First-principles data

According to DFT (r2SCAN), B2Fe5Mo2Si (space group P4/mbm, no. 127) has an electrons per atom (filled shells, B 2p) of 2.7 and a band centre from the Fermi level (filled shells, B 2p) of -4.59 eV.
At the DFT (r2SCAN) level, CNb4Sn2 (space group Pbam, no. 55) shows an electrons per atom (filled shells, Nb 4d) of 4.2, a band centre from the Fermi level (filled shells, Nb 4d) of -2.45 eV, an electrons per atom (filled shells, Sn 5s) of 1.3, a band centre from the Fermi level (filled shells, Sn 5s) of -8.24 eV, an electrons per atom (filled shells, Sn 5p) of 2.7 and a band centre from the Fermi level (filled shells, Sn 5p) of -3.28 eV.
At the DFT (r2SCAN) level, AuCV3 (space group Pm-3m, no. 221) shows an electrons per atom (filled shells, V 3d) of 3.9, a band centre from the Fermi level (filled shells, V 3d) of -2.05 eV, an electrons per atom (filled shells, Au 5d) of 9.5, a band centre from the Fermi level (filled shells, Au 5d) of -5.17 eV, an electrons per atom (filled shells, C 2p) of 3.4 and a band centre from the Fermi level (filled shells, C 2p) of -4.29 eV.
According to r2SCAN+rVV10, Ba3PbTe4 (space group Pmmm, no. 47) has an electrons per atom (filled shells, Ba 5p) of 6.0, a band centre from the valence band top (filled shells, Ba 5p) of -12.47 eV, an electrons per atom (filled shells, Pb 6s) of 2.0, a band centre from the valence band top (filled shells, Pb 6s) of -7.20 eV, an electrons per atom (filled shells, Pb 6p) of 1.7 and an electrons per atom (filled shells, Te 5s) of 1.8.
At the r2SCAN+rVV10 level, Nb3SeIBr3Cl3 (space group P3m1) shows an electrons per atom (filled shells, Br 4p) of 5.3, a band centre from the valence band top (filled shells, Br 4p) of -3.11 eV, an electrons per atom (filled shells, Cl 3p) of 5.2 and a band centre from the valence band top (filled shells, Cl 3p) of -4.73 eV.
According to DFT (r2SCAN), Ga2PV8 (space group C2/m, no. 12) has an electrons per atom (filled shells, P 3p) of 3.7 and a band centre from the Fermi level (filled shells, P 3p) of -4.79 eV.
According to r2SCAN+rVV10, LiTl2CuCl4 (space group Fddd) has an electrons per atom (filled shells, Tl 6s) of 1.9, a band centre from the valence band top (filled shells, Tl 6s) of -4.59 eV, an electrons per atom (filled shells, Tl 6p) of 0.7, an electrons per atom (filled shells, Cu 3d) of 9.8, a band centre from the valence band top (filled shells, Cu 3d) of -0.54 eV and an electrons per atom (filled shells, Cl 3p) of 5.6.
At the r2SCAN+rVV10 level, Ba2F2SnTe2 (space group P-4m2, no. 115) shows an electrons per atom (filled shells, Ba 5p) of 6.0, a band centre from the valence band top (filled shells, Ba 5p) of -13.16 eV, an electrons per atom (filled shells, Sn 5s) of 2.0, a band centre from the valence band top (filled shells, Sn 5s) of -5.87 eV, an electrons per atom (filled shells, Sn 5p) of 1.8 and a band centre from the valence band top (filled shells, Sn 5p) of -3.21 eV.
According to DFT (r2SCAN), Au2Cu3Pd4 (space group C2/m, no. 12) has an electrons per atom (filled shells, Pd 4d) of 9.4, a band centre from the Fermi level (filled shells, Pd 4d) of -2.35 eV, an electrons per atom (filled shells, Cu 3d) of 9.8, a band centre from the Fermi level (filled shells, Cu 3d) of -2.08 eV, an electrons per atom (filled shells, Au 5d) of 9.7 and a band centre from the Fermi level (filled shells, Au 5d) of -4.32 eV.
According to DFT (r2SCAN), Ba4O19Sb6 (space group I23, no. 197) has an electrons per atom (filled shells, Ba 5p) of 5.9, a band centre from the valence band top (filled shells, Ba 5p) of -10.51 eV, an electrons per atom (filled shells, Sb 5s) of 0.7, a band centre from the valence band top (filled shells, Sb 5s) of -8.88 eV, an electrons per atom (filled shells, Sb 5p) of 1.1 and a band centre from the valence band top (filled shells, Sb 5p) of -5.40 eV.
At the r2SCAN+rVV10 level, Lu5Au2Te2 (space group Cmce) shows an electrons per atom (filled shells, Te 5s) of 1.6, a band centre from the Fermi level (filled shells, Te 5s) of -12.47 eV, an electrons per atom (filled shells, Te 5p) of 4.5 and a band centre from the Fermi level (filled shells, Te 5p) of -4.12 eV.
According to r2SCAN+rVV10, AsAtS (space group P2_1/c, no. 14) has an electrons per atom (filled shells, As 4s) of 1.8, a band centre from the valence band top (filled shells, As 4s) of -10.13 eV, an electrons per atom (filled shells, As 4p) of 2.8, an electrons per atom (filled shells, S 3p) of 4.4, a band centre from the valence band top (filled shells, S 3p) of -2.79 eV and an electrons per atom (filled shells, At 6p) of 5.1.
At the DFT (r2SCAN) level, BTeTi3 (space group P2_1/m, no. 11) shows an electrons per atom (filled shells, Te 5p) of 4.3 and a band centre from the Fermi level (filled shells, Te 5p) of -5.05 eV.
According to DFT (r2SCAN), InNiSc3 (space group P6_3/mmc, no. 194) has an electrons per atom (filled shells, In 5p) of 2.9 and a band centre from the Fermi level (filled shells, In 5p) of -1.82 eV.
According to r2SCAN+U+rVV10, cubic AgCl6Cs2Fe has an electrons per atom (filled shells, Cs 5p) of 6.0, a band centre from the valence band top (filled shells, Cs 5p) of -6.84 eV, an electrons per atom (filled shells, Ag 4d) of 9.8, a band centre from the valence band top (filled shells, Ag 4d) of -2.30 eV, an electrons per atom (filled shells, Fe 3d) of 5.8 and a band centre from the valence band top (filled shells, Fe 3d) of -6.54 eV.
At the r2SCAN+rVV10 level, TlLuSe2 (space group R-3m) shows an electrons per atom (filled shells, Se 4p) of 4.6 and a band centre from the valence band top (filled shells, Se 4p) of -2.90 eV.